{"formula": "trigonal GeO6SnTi", "sg": "P-31c, No. 163", "xc": "r2SCAN", "shear modulus [GPa]": 115, "E [GPa]": 296, "Poisson's ratio (μ)": 0.28, "mass per unit volume [g/cm3]": 5.91, "bulk modulus of elasticity [GPa]": 222, "A_U": 0.13}
{"formula": "orthorhombic SbTi4", "sg": "Imma, No. 74", "xc": "r2SCAN", "remark": "metallic, and in good metals electrons carry most of the heat", "K/μ": 2.24, "longitudinal wave speed c_L [km/s]": 5.53, "transverse speed of sound [km/s]": 2.93, "Debye velocity [km/s]": 3.27, "Debye temperature [K]": 375, "κ_L,min [W m⁻¹ K⁻¹]": 0.94}
{"formula": "CaBiIn2O6", "sg": "R3", "xc": "HSE06", "largest sphere-integrated O moment magnitude [μB]": 0.19, "largest sphere-integrated Bi moment magnitude [μB]": 0.12}
{"formula": "orthorhombic Cs8Sb2Te", "sg": "Immm, No. 71", "xc": "r²SCAN+rVV10 shifted to the HSE06 gap", "n_∞": 2.43, "ε_inf": 5.93, "n at 589 nm": 3.13, "long-wavelength birefringence": 0.050, "birefringence at 589 nm": 0.682, "energy at which direct absorption first reaches 1 per micrometre [eV]": 1.57}
{"formula": "Na2LiCdF6", "sg": "P21/c", "xc": "r2SCAN", "enthalpy of formation [eV/atom]": -2.52}
{"formula": "monoclinic Ac2PaRb2Se6", "sg": "C2/m, No. 12", "xc": "r²SCAN+rVV10", "Pa magnetic moment [μB]": 0.97}
{"formula": "MoMnFe", "sg": "R-3m", "xc": "r2SCAN", "μ_0M [T]": 0.21, "spin polarization at the Fermi level [%]": -18}
{"formula": "orthorhombic LiNaS4Sn2", "sg": "Fmm2, No. 42", "xc": "r2SCAN", "electric field gradient (EFG) V_zz at sodium nuclei [×10²¹ V/m²]": -0.86, "sodium electric field gradient (EFG) asymmetry parameter": 0.27, "Na quadrupolar coupling constant C_Q (absolute value) [MHz]": 2.17, "highest Na NQR frequency [MHz]": 1.10, "electric field gradient (EFG) V_zz at lithium nuclei [×10²¹ V/m²]": 0.03, "electric field gradient (EFG) V_zz at tin nuclei [×10²¹ V/m²]": -3.22}
{"formula": "tetragonal Au2Ge2Th", "sg": "I4/mmm, No. 139", "xc": "r2SCAN", "average QTAIM charge of Th [e]": 1.90, "average QTAIM charge of Au [e]": -0.80, "average QTAIM charge of Ge [e]": -0.15}
{"formula": "RaCaBr4", "sg": "P2/c", "xc": "HSE06", "calculated minimum direct band gap [eV]": 5.49, "calculated E_g (with SOC) [eV]": 5.35, "calculated min. direct gap (incl. SOC) [eV]": 5.35}
{"formula": "trigonal Cl6HfNi", "sg": "P-31c, No. 163", "xc": "r²SCAN+U+rVV10", "n(Ni 3d) per atom summed over filled states": 8.3, "occupied Ni 3d band centre relative to the VBM [eV]": -2.83, "n(Hf 5d) per atom summed over filled states": 2.4, "n(Cl 3p) per atom summed over filled states": 5.4, "occupied Cl 3p band centre relative to the VBM [eV]": -1.71}
{"formula": "Sr4Au9In13", "sg": "P-6m2", "xc": "r2SCAN", "nearest-neighbour Au–In distance [angstrom]": 2.68, "nearest-neighbour Sr–Au distance [angstrom]": 3.41}